First-principles data

When N on O's site next to interstitial H in HfO2 (Pca21) (charge -2, at a 4-fold site of O, C1 symmetry, local vibrational mode: the 2nd highest of 3) is calculated with r2SCAN, the harmonic frequency shift on replacing the defect's hydrogen with deuterium is -358.2 1/cm and the H/D wavenumber ratio in the harmonic approximation on deuteration of the defect is 1.380.

We ran r2SCAN on a substitutional Se atom complexed with a F interstitial in c-silicon (charge +1, C1 symmetry, local vibrational mode: the only one, mainly a stretch of Si-F) and found that its isotopic shift Δν in the harmonic approximation (³⁰Si relative to ²⁸Si at a site 1.62 Å from the F of the defect) is -10.1 1/cm.

We ran r2SCAN on a C substitutional on Si complexed with a F substitutional on O in α-quartz silicon dioxide (No. 154) (charge -1, C1 symmetry, local vibrational mode: the 2nd highest of 3, in a phonon gap) (remark: its lab check passed, but had no case like this) and found that its harmonic vibrational frequency shift on substituting ¹³C for the defect's ¹²C is -5.5 1/cm.